Calculated properties

| Crystal | Space group | System | Method | Remark | ²⁹Si isotropic hyperfine coupling constant [MHz] | ²⁹Si dipolar hyperfine coupling T (A∥ = a_iso + 2T) [MHz] |
|---|---|---|---|---|---|---|
| diamond cubic Si | Fd-3m | substitutional Ga atom paired with a substitutional S atom, charge 0, spin 1/2, about C3v symmetry, nucleus: Si with 4 Si at 2.36 Å, 5.88 Å from the atom with the most spin, mean of 3 alike | DD-PBE0 on HSE06 geometries | probably depends on the cell's size; the isotropic part lacks core polarization | -16.8 | -0.28 |
| 4H-SiC | P63mc | Cl on C's site next to Ga on Si's site, 4H polytype, charge +1, spin 1/2, on the hexagonal site of C and the hexagonal site of Si, about Cs symmetry, nucleus: Si with 4 C at 1.89 to 1.91 Å and 1 Si at 2.63 Å, 2.63 Å from the atom with the most spin | r2SCAN on HSE06 geometries | the isotropic part lacks core polarization | 7.33 | -1.18 |
| sinoite (Si2N2O) | - | Cr substitutional on Si, charge 0, spin 1, about C1 symmetry, nucleus: Si with 1 O at 1.62 Å and 3 N at 1.71 to 1.73 Å, 3.14 Å from the atom with the most spin | PBEsol on HSE06 geometries | the isotropic part lacks core polarization | -12.4 | -0.99 |
| tetragonal HfSiO4 | I4_1/amd | Fe substitutional on Hf, charge -1, spin 5/2, about D2d symmetry, nucleus: Si with 4 O at 1.62 to 1.63 Å, 3.56 Å from the atom with the most spin, mean of 4 alike | PBEsol on HSE06 geometries | the isotropic part lacks core polarization | -3.17 | -0.59 |
| monoclinic HfO2 | P2_1/c | Si substitutional on Hf paired with a Zr substitutional on Hf, charge -1, spin 1/2, about C1 symmetry, nucleus: Si with 3 O at 1.67 to 1.70 Å, part of the defect and with the most spin | r2SCAN on HSE06 geometries | the isotropic part lacks core polarization | -1734 | -59.4 |
| beta-Si3N4 | - | Sc substitutional on Si, charge 0, spin 1/2, about Cs symmetry, nucleus: Si with 4 N at 1.73 to 1.75 Å, 3.33 Å from the atom with the most spin, mean of 4 alike | PBEsol on HSE06 geometries | the isotropic part lacks core polarization | 4.22 | -0.34 |